First-principles data

Calculations on a surface Ge atom (bonded to 2 Ge and Si, and to O and Ru of the adsorbate; 2.7 Å below the adsorbate-free surface's top heavy atom) beside reacted RuO4 (split into ORu (on Ge and Si), 2 × O (on Ge and Si) and O (on Si)) on bare Si0.5Ge0.5(100), with buckled dimers (p(2×2)) (coverage 0.82 per nm²) with r²SCAN ΔSCF on r²SCAN+rVV10 geometries (remark: its lab check passed, but had no case like this; one random arrangement of the alloy; a 3p hole stands in for the 3d one; other products may be lower) yield a BE(Ge 3d5/2) relative to E_vac of the surface prior to adsorption (single-line experimental calibration) of 34.48 eV, a ΔBE(Ge 3d5/2) vs. the substrate peak of 0.57 eV, a Ge 3d5/2 initial-state shift vs. the substrate line of 0.57 eV and a relaxation contribution to the Ge 3d5/2 chemical shift with respect to the substrate peak of 0.00 eV.